First-principles data

| compound | method | remark | d$_{min}$(adatom–Ru) at the lowest-energy adsorption site [angstrom] | Δz from the clean surface's topmost atom, at the most stable binding site [angstrom] | Bader charge at the lowest-energy site [e] | absolute Hirshfeld spin moment of the adatom at its most stable site [μB] |
|---|---|---|---|---|---|---|
| lone Cu adatom on Ru(0001) with Cu substituting for one in four surface-layer atoms | r²SCAN+rVV10 | the slab's magnetism may be an artefact; the added element's arrangement is assumed | 2.50 | 1.79 | 0.06 | 0.00 |
| Mo self-adatom on Mo(110) with 25 at.% Ru in the outermost layer | r²SCAN+rVV10 | the added element's arrangement is assumed | 2.34 | 1.57 | 0.05 | 0.00 |
| Ir self-adatom on Ir(111) with 25 at.% Ru in the outermost layer | r²SCAN+rVV10 | the added element's arrangement is assumed | 2.38 | 1.78 | -0.13 | 0.81 |